First-principles data

DFT (r2SCAN) run on tetragonal ordered CdS0.5Se0.5 in P4/mmm finished: elastic modulus C44 = 34.09 GPa
SevenNet-0 (machine-learned potential) run on trigonal ordered Zn0.25Cd0.75Se0.5Te0.5 in P3m1 finished: elastic modulus C44 = 10.37 GPa, ν_VRH = 0.368, isotropic aggregate VP = 3.186 km/s, transverse acoustic velocity vT in polycrystalline form = 1.456 km/s, Debye temperature from elastic constants = 154.8 K
PET-OMat-S (machine-learned potential) run on CoCuIn3 in P3m1 finished: elastic modulus C44 = 40.07 GPa, ν_VRH = 0.299, isotropic aggregate VP = 4.016 km/s, transverse acoustic velocity vT in polycrystalline form = 2.150 km/s, Debye temperature from elastic constants = 269.4 K
MACE-MPA-0 (machine-learned potential) run on trigonal TaWNbP3 in P3m1 finished: elastic modulus C44 = 155.8 GPa
SevenNet-0 (machine-learned potential) run on Hf3Co3GeSi2 in P-62m finished: elastic modulus C44 = 71.72 GPa, ν_VRH = 0.355, isotropic aggregate VP = 4.759 km/s, transverse acoustic velocity vT in polycrystalline form = 2.256 km/s, Debye temperature from elastic constants = 308.1 K
SevenNet-l3i5 (machine-learned potential) run on rhombohedral PtAuIn4 in R-3m finished: elastic modulus C44 = 12.56 GPa
MACE-MPA-0 (machine-learned potential) run on rhombohedral ordered Hg0.5Mg0.5Se0.5Te0.5 in R3m finished: elastic modulus C44 = 10.64 GPa, ν_VRH = 0.336, isotropic aggregate VP = 3.164 km/s, transverse acoustic velocity vT in polycrystalline form = 1.574 km/s, Debye temperature from elastic constants = 165.2 K
Stillinger-Weber (force field) run on rhombohedral Cd2Hg5S7 in R3m finished: elastic modulus C44 = 25.62 GPa, ν_VRH = 0.312, isotropic aggregate VP = 3.897 km/s, transverse acoustic velocity vT in polycrystalline form = 2.038 km/s, Debye temperature from elastic constants = 232.0 K
EAM (force field) run on rhombohedral Fe4CoPd2Ni in R3m finished: elastic modulus C44 = 44.32 GPa
PET-MAD-S 1.6+D3(BJ) (machine-learned potential) run on rhombohedral AgGaSTe in R3m finished: elastic modulus C44 = 8.15 GPa
MACE-MPA-0 (machine-learned potential) run on hexagonal Cr3Mn3Pt2 in P-6m2 finished: elastic modulus C44 = 60.16 GPa, ν_VRH = 0.206, isotropic aggregate VP = 4.145 km/s, transverse acoustic velocity vT in polycrystalline form = 2.521 km/s, Debye temperature from elastic constants = 350.7 K
PET-OMAD-S (machine-learned potential) run on TaNbN2 in P3m1 finished: elastic modulus C44 = 201.2 GPa, ν_VRH = 0.324, isotropic aggregate VP = 6.187 km/s, transverse acoustic velocity vT in polycrystalline form = 3.157 km/s, Debye temperature from elastic constants = 480.9 K
PET-OMat-S (machine-learned potential) run on trigonal Mg5HgS6 in P3m1 finished: elastic modulus C44 = 18.01 GPa, ν_VRH = 0.345, isotropic aggregate VP = 5.109 km/s, transverse acoustic velocity vT in polycrystalline form = 2.488 km/s, Debye temperature from elastic constants = 289.6 K
MACE-MPA-0 (machine-learned potential) run on tetragonal ordered In0.5Sc0.25Al0.25N in I-4 finished: elastic modulus C44 = 71.15 GPa, ν_VRH = 0.317, isotropic aggregate VP = 6.125 km/s, transverse acoustic velocity vT in polycrystalline form = 3.171 km/s, Debye temperature from elastic constants = 436.4 K
DFT (PBEsol) run on tetragonal ordered YSc2.5Al0.5N4 in P4/mmm finished: elastic modulus C44 = 148.2 GPa, ν_VRH = 0.207, isotropic aggregate VP = 9.041 km/s, transverse acoustic velocity vT in polycrystalline form = 5.495 km/s, Debye temperature from elastic constants = 795.8 K
PET-MAD-S 1.6 (machine-learned potential) run on tetragonal YSc2P3 in P4/mmm finished: elastic modulus C44 = 56.71 GPa, ν_VRH = 0.199, isotropic aggregate VP = 7.027 km/s, transverse acoustic velocity vT in polycrystalline form = 4.309 km/s, Debye temperature from elastic constants = 519.1 K
MACE-MPA-0+D3(BJ) (machine-learned potential) run on trigonal ordered In0.25Ga0.75Te0.25Se0.75 in P3m1 finished: elastic modulus C44 = 11.93 GPa
MACE-MPA-0 (machine-learned potential) run on KLaNb2O6 in P4/mmm finished: elastic modulus C44 = 46.55 GPa
PET-OMat-S+D3(BJ) (machine-learned potential) run on alpha-cristobalite GeO2 in P41212 finished: elastic modulus C44 = 43.30 GPa, ν_VRH = 0.129, isotropic aggregate VP = 3.645 km/s, transverse acoustic velocity vT in polycrystalline form = 2.380 km/s, Debye temperature from elastic constants = 317.8 K [experiment: GeO2 (amorphous): Poisson's ratio = 0.209 (298 K), longitudinal speed of sound = 3.61 km/s (290 K), Debye temperature = 307 K (from elastic constants, sound velocities); GeO2 (rutile, P42/mnm): transverse speed of sound = 4.85 km/s (polycrystal)]
MACE-MPA-0 (machine-learned potential) run on trigonal Hg2MgTe3 in P3m1 finished: elastic modulus C44 = 11.17 GPa, ν_VRH = 0.326, isotropic aggregate VP = 2.938 km/s, transverse acoustic velocity vT in polycrystalline form = 1.494 km/s, Debye temperature from elastic constants = 150.6 K
MACE-MPA-0 (machine-learned potential) run on hexagonal Zn2In2O5 in P63/mmc finished: elastic modulus C44 = 44.73 GPa
SevenNet-l3i5 (machine-learned potential) run on trigonal Ga4Al2P3As3 in P3m1, on the lattice of In4Al2P3As3 finished: elastic modulus C44 = 31.00 GPa, ν_VRH = 0.106, isotropic aggregate VP = 4.663 km/s, transverse acoustic velocity vT in polycrystalline form = 3.096 km/s, Debye temperature from elastic constants = 340.1 K
DFT (PBE) run on cubic ordered AlSb0.25As0.75 in P-43m finished: elastic modulus C44 = 47.06 GPa
PET-OMat-S (machine-learned potential) run on rhombohedral ZnRhP2 in R3m finished: elastic modulus C44 = 1.65 GPa, ν_VRH = 0.471
SevenNet-l3i5 (machine-learned potential) run on tetragonal ordered PbHf0.5Ti0.5O3 in P4/mmm finished: elastic modulus C44 = 75.49 GPa
rigid-ion Morse (force field) run on rhombohedral FeAlO3 in R32 (remark: not the ground state) finished: elastic modulus C44 = 121.3 GPa
SevenNet-l3i5 (machine-learned potential) run on trigonal RuCoNiAl6 in P3m1 finished: elastic modulus C44 = 18.54 GPa
Stillinger-Weber (force field) run on CdZn3SSe3 in R3m finished: elastic modulus C44 = 31.49 GPa, ν_VRH = 0.297, isotropic aggregate VP = 4.821 km/s, transverse acoustic velocity vT in polycrystalline form = 2.589 km/s, Debye temperature from elastic constants = 301.6 K
PET-OMAD-S+D3(BJ) (machine-learned potential) run on Ag3AuI4 in P3m1 finished: elastic modulus C44 = 11.70 GPa
rigid-ion Morse (force field) run on Sr3Ti2SnO9 in P4/mmm finished: elastic modulus C44 = 110.4 GPa
PET-OMAD-S (machine-learned potential) run on HfMoN2 in P4/mmm, on the lattice of TiMoN2 finished: elastic modulus C44 = 92.30 GPa, ν_VRH = 0.333, isotropic aggregate VP = 7.258 km/s, transverse acoustic velocity vT in polycrystalline form = 3.633 km/s, Debye temperature from elastic constants = 571.5 K
DFT (PBEsol) run on Ni4N in Pm-3m finished: elastic modulus C44 = 46.82 GPa, max. atomic spin moment ms = 0.654 μ_B, ν_VRH = 0.361, isotropic aggregate VP = 6.312 km/s, transverse acoustic velocity vT in polycrystalline form = 2.942 km/s, Debye temperature from elastic constants = 459.2 K